Simulation summary

Task: estimate the HSE06 result for the complex formed by a H interstitial defect and substitutional C on the Si site in α-quartz silicon dioxide (total magnetic moment 0 μB for q = +1 and 1 μB for q = 0, metastable configuration at q = 0) (remark: one charge is never the lowest (negative U)).
Answer: transition level above valence band (+1/0) 5.18 eV and transition level below conduction band (+1/0) 2.64 eV

Task: estimate the r2SCAN+rVV10 result for a substrate-free film of 6 cation layers cut parallel to (10-10) from a wurtzite-type ZnO crystal (P63mc) (2×1, bare, 1 Ca for Zn per cell (34 Å²), dopants in the middle layers of the film) (remark: not checked against measurements).
Answer: solution energy (taking up rock-salt CaO and giving off wurtzite ZnO) 0.583 eV per Ca and magnitude of the change on doping in the vacuum-level step 0.15 eV

Task: estimate the PBEsol on rescaled r2SCAN geometries result for an isolated [010] nanowire with a diameter of 1.36 nm, made of TiSi (titanium monosilicide) (#62) (wire stoichiometry Ti18Si18, 36 atoms in the 1D unit cell) (remark: functionals differ widely on its moments).
Answer: largest atomic magnetic moment 0.48 μB, lowest atomic magnetic moment (negative if opposed to the largest) -0.02 μB and net sum of the atomic magnetic moments (per 36-atom cell) 1.15 μB

Task: estimate the r2SCAN+rVV10 result for wurtzite-type ZnO with beryllium substituted on 8.33% of the cation sites ((0001) epitaxial film, +3% biaxial strain, alloy modeled by one Zn44Be4O48 SQS).
Answer: volume per cation site 23.01 Å³, c/a ratio 1.515, mean internal parameter u 0.3956 and mean in-plane stress (positive if tensile) 6.5 GPa

Task: estimate the optB88-vdW//rev-vdW-DF2 result for the reaction HCOOH* → CHOH* + O* on Ir(111) precovered with 3.1 acac per nm² (1.61 nm² cell, acac: acetylacetonate) (remark: not checked against measurements; the layer rearranges into a lower form than its reference; the layer has a lower arrangement that the search missed; the search may have missed a lower arrangement of the layer).
Answer: reaction energy (each species adsorbed separately) 1.19 eV

Task: estimate the r2SCAN+rVV10 result for a free-standing (100) film of 6 cation layers cut from antipolar orthorhombic (Pbca) Hf0.5Zr0.5O2 (indexed on a 10.0 × 5.2 × 5.1 Å cell, Hf and Zr in alternate planes, with 1 HCl taken up on each face per 27 Å² cell) (remark: not checked against measurements; sensitive to the arrangement of H).
Answer: magnitude of the difference between its faces' vacuum levels 0.00 eV

Task: estimate the r2SCAN result for the complex formed by a vacant Al site and substitutional C on the N site in wurtzite aluminum nitride (spin magnetic moments of 1 and 0 μB in charge states -1 and -2, respectively) (remark: one charge is never the lowest (negative U); this method missed its lab check).
Answer: transition level above valence band (-1/-2) 1.91 eV and transition level below conduction band (-1/-2) 2.99 eV

Q: What does r2SCAN on r2SCAN+rVV10 geometries give for a surface Co atom (bonded to 9 Co, and to 2 C and Co of the adsorbate; 0.3 Å above the adsorbate-free surface's top heavy atom) beside the adsorbed product of the step CCTBA → CO* + C11H10Co2O5* (CCTBA dissociates at its Co-C bond) on clean (0001) surface of cobalt (adsorbed at an areal density of 1.19/nm²) (remark: the product may have lower forms)?
A: The Bader charge of Co (ground state) is 0.25 e, the Bader charge of Co (with the core hole, counting its charge) is 0.11 e, the local spin moment of Co (ground state) is 1.74 μB and the local spin moment of Co (with the core hole) is 0.35 μB.

Q: What does LAK on r2SCAN geometries give for an In atom (bonded to 5 O; to 6 O without the defect; 2.31 Å from the defect) at an O vacancy holding one H (charge -1; as H on metal; the missing O was bonded to 2 In and 1 Ga; nearest metals Zn at 1.6 Å, Ga at 1.7 Å, In at 2.3 Å, In at 2.5 Å and In at 3.7 Å) in amorphous 1:2:1 indium-gallium-zinc oxide (remark: such values missed their lab check, which had only other elements; a learned potential made the glass; metals trap two of the electrons, and in HSE06 such forms are almost never as stable as charge +1; the sign means little, as η is near 1)?
A: The quadrupole coupling C_Q of ¹¹⁵In is 56 MHz.

Task: estimate the ωB97X-D3(BJ) result for gaseous PH2(hmds)⁻ (doublet, in loosely held pieces, anion of: (bis(trimethylsilyl)amino)phosphine) (remark: the ion is at best metastable).
Answer: Hirshfeld charge on the P atom -0.12 e and Hirshfeld spin population on the P atom 0.70

Task: estimate the r2SCAN result for the complex formed by substitutional N on the Se site and substitutional N on the Se site in 2H-tungsten diselenide (#194) (2H polytype, at the measured lattice, charge 0, Cs symmetry, local vibrational mode: the 6th highest of 8).
Answer: isotope shift of the harmonic wavenumber (¹⁵N in place of ¹⁴N at both of the defect's N) -17.4 cm-1

Task: estimate the LAK on r2SCAN geometries result for an In atom (bonded to 5 O at 2.05 to 2.33 Å) in amorphous 3:2:1 indium-gallium-zinc oxide (quenched structure 5, no defects) (remark: such values missed their lab check, which had only other elements; a learned potential made the glass).
Answer: quadrupole coupling C_Q of ¹¹⁵In -313 MHz

Q: What does PBEsol ΔSCF on r2SCAN+rVV10 geometries give for a Cl atom (bonded to Mo) of intact adsorbed MoO2Cl2 on fluorinated wurtzite ZnO(10-10), with 11.9 F per nm² (coverage 0.75 per nm²) (remark: not checked against measurements; the surface is metastable, as it has a lower form; partly dissociated, with a bond stretched by over 18%; at best metastable, as a reacted form is lower; a bond of the surface opens)?
A: The core-level Cl 2p3/2 binding-energy shift (relative to Cl bonded to Mo in gaseous MoO2Cl2) is -1.58 eV.

Q: What does RPBE give for TiSi2 (titanium disilicide) (#180) (C40 crystal, shear plane (11-21), shear direction [-12-1-3], cell otherwise free to relax) (remark: not checked against measurements)?
A: The engineering shear strain at the peak stress is 24.5 %.

Task: estimate the LAK on r2SCAN geometries result for an O atom (bonded to 2 Ga and 1 Zn; 3.65 Å from the defect) at an O vacancy holding one H (charge +1; as H on metal; the missing O was bonded to 2 Ga and 1 Zn; nearest metals Ga at 1.9 Å, Zn at 2.0 Å, Ga at 2.5 Å, Ga at 2.5 Å and Zn at 3.5 Å) in amorphous gallium-zinc oxide (2:1 Ga:Zn) (remark: such values missed their lab check; a learned potential made the glass; includes a lasting rearrangement of the glass).
Answer: quadrupole coupling C_Q of ¹⁷O 4.99 MHz

Q: What does harmonic transition-state theory on r2SCAN+rVV10//rev-vdW-DF2 give for the reaction Co(tmeda)Cl2* → Co(CH3N(CH3)CH2CHN(CH3)CH3)Cl2* + H* on Si-terminated CoSi2(111) precovered with 5.4 CH3 per nm² (1.49 nm² cell, tmeda: tetramethylethylenediamine) (remark: the same calculation in rev-vdW-DF2 missed its lab check on clean surfaces' barriers; the surface itself rearranges; only an estimate, as no saddle converged; may be too fast, as any rise to the separated fragments isn't counted)?
A: The log10 of the forward rate constant in s⁻¹ (200 °C) is -2.8, the log10 of the forward rate constant in s⁻¹ (300 °C) is -0.2 and the log10 of the forward rate constant in s⁻¹ (400 °C) is 1.7.

Q: What does HSE06 on r2SCAN+rVV10 geometries give for a free-standing (110) film of 2 cation layers cut from α-PbO2-type (Pbcn) SnO2 (indexed on a 4.7 × 5.7 × 5.2 Å cell, bare) (remark: not checked against measurements; the k-mesh can miss a band edge)?
A: The ionisation energy (mean of both faces) is 8.41 eV, the electron affinity (mean of both faces) is 5.37 eV and the calculated band gap (counting any surface states) is 3.05 eV.

Q: What does r2SCAN+rVV10//rev-vdW-DF2 give for the reaction AlClF2* → AlF2* + Cl* on Al-terminated NiAl(100) (remark: the same calculation in rev-vdW-DF2 missed its lab check)?
A: The activation barrier from the adsorbed reactant is 0.45 eV and the energy of the transition state relative to the gas-phase reactant is -2.64 eV.

Q: What does PBEsol on HSE06 geometries give for the complex formed by substitutional Ti on the Si site and substitutional Be on the Si site in 4H-silicon carbide (4H polytype, charge -1, spin 1/2, on the hexagonal site of Si and the quasi-cubic site of Si, about C1 symmetry, nucleus: Ti with 4 C at 1.95 to 2.06 Å, part of the defect, 4.42 Å from the atom with the most spin)?
A: The net spin on the atom (in its Voronoi cell) is 0.021 electrons.

Task: estimate the LAK on r2SCAN geometries result for an O atom (bonded to 1 In, 1 Ga and 2 Zn; 3.18 Å from the defect) at interstitial H (charge -1; as H on metal; nearest metals Ga at 1.5 Å, Ga at 2.7 Å, Ga at 2.8 Å, Ga at 3.2 Å and Zn at 3.3 Å) in low-density amorphous InGaZnO4 (5.53 g/cm³) (remark: such values missed their lab check; a learned potential made the glass; usually not the lowest form at this charge; includes a lasting rearrangement of the glass).
Answer: quadrupole coupling C_Q of ¹⁷O -2.51 MHz

Task: estimate the HSE06 result for the complex formed by the Si self-interstitial and a substitutional Zn atom in diamond cubic silicon (spin magnetic moments of 1 and 0 μB in charge states +1 and 0, respectively) (remark: it has rearranged away from the named sites; such values missed their lab check).
Answer: relaxation energy (charge +1, from the geometry of charge 0) 0.01 eV, Huang Rhys factor (charge +1, from the geometry of charge 0) 0.29, effective phonon energy (charge +1, along the +1/0 configuration coordinate) 34 meV, relaxation energy (charge 0, from the geometry of charge +1) 0.01 eV, Huang Rhys factor (charge 0, from the geometry of charge +1) 0.29 and effective phonon energy (charge 0, along the +1/0 configuration coordinate) 34 meV

Q: What does HSE06 give for substitutional defect Ge_S in an unsupported 1T-HfS2 sheet one monolayer thick (remark: such values missed their lab check)?
A: The transition level above valence band (+2/0) is 1.56 eV, the transition level below conduction band (+2/0) is 0.62 eV and the transition level relative to the vacuum level (+2/0) is -5.50 eV.

Task: estimate the PBEsol ΔSCF on HSE06 geometries result for an O atom (bonded to 2 Ge at 1.72 to 1.79 Å with an angle of 136°; 4.2 Å from the defect's centre; 1.5 Å into the amorphous GeO2 from the interface) at interstitial H (charge -1; 3.9 Å into the amorphous GeO2 from the interface) in a stack of GeO2 on Ge(001) (remark: atoms' shifts narrowly missed their lab check; one small model of the interface; a bond of the stack has broken).
Answer: core-level O 1s binding-energy shift (relative to the same atom without the defect) -0.29 eV, initial-state part of the O 1s shift (relative to the same atom without the defect) -0.26 eV and final-state (screening) part of the O 1s shift (relative to the same atom without the defect) -0.03 eV

Q: What does HSE06 ΔSCF give for a Hf atom (bonded to 6 O at 2.05 to 2.26 Å; 2.6 Å from the defect's centre; 3.4 Å into the amorphous HfO2 from the interface) at an O vacancy (charge 0; 5.1 Å into the amorphous HfO2 from the interface) in a stack of a-HfO2/a-Al2O3 stack (remark: atoms' shifts narrowly missed their lab check; one small model of the interface; the frozen core made Hf's shifts 21% too large in test molecules)?
A: The core-level Hf 4f binding-energy shift (relative to the same atom without the defect) is -0.71 eV.